## CaCoF5 (#12), under biaxial strain of -1% in the (001) plane
r²SCAN results
magnetic moment per atom: 0.00 μB per atom

## TiVCr (Imma), on the lattice of TiTaCr
HSEsol results
computed energy band gap: 0.00 eV

## MgCdS2 (P3m1)
HSE06 results
conduction-band effective mass: 0.22 mₑ

## PSb2Te4 (#166)
r2SCAN+rVV10 results
atomic volume: 29.4 Å^3/atom